DFT results

ordered Ta0.25Nb0.75N (space group C2)
functional: SevenNet-0 (machine-learned potential)
B0: 318 GPa

CoNi2 (space group C2/m)
functional: MEAM (force field)
B0: 208 GPa

LiNbO3-type LiTaO3
functional: PBEsol
B0: 131 GPa
observed: bulk modulus 125.9 GPa (single crystal, 298 K, constant E, Reuss value from measured single-crystal elastic constants)

In3GaSb3N (space group Pm)
functional: PET-OMat-S (machine-learned potential)
B0: 44 GPa

ordered Mg0.5Cd0.5SO4 (space group Amm2)
functional: MACE-MPA-0 (machine-learned potential)
B0: 61 GPa

YScInN3 (space group I4mm)
functional: SevenNet-0 (machine-learned potential)
B0: 163 GPa

Co2CuAg (space group P-6m2)
functional: EAM (force field)
B0: 142 GPa

GaVC2 (space group P6_3mc)
functional: PBEsol
B0: 173 GPa

HgZn2SeTe2 (space group Imm2)
functional: PBEsol
B0: 51 GPa

Al3N2P (space group P3m1)
functional: PBE
B0: 124 GPa

CoPtCu (space group P3m1)
functional: SevenNet-l3i5 (machine-learned potential)
B0: 259 GPa

TaRuNiAl (space group P4mm)
functional: PET-OMat-S (machine-learned potential)
B0: 192 GPa